Simulation summary

crystal	system	method	isotropic hyperfine parameter A_iso of ¹⁴N [MHz]	¹⁴N dipolar HFCC A_dip (A∥ = A_iso + 2A_dip) [MHz]	e²Qq/h (¹⁴N) [MHz]	∫(ρ↑ − ρ↓) dV over the atom's Voronoi cell [electrons]
aluminum nitride	Y-Hf pair (YAl–HfAl), charge -1, spin 1, about Cs symmetry, nucleus: N with 2 Al at 1.80 Å, 1 Hf at 2.12 Å and 1 Y at 2.20 Å, 2.12 Å from the atom with the most spin	PBEsol on HSE06 geometries	-0.78	-0.81	-0.90	0.116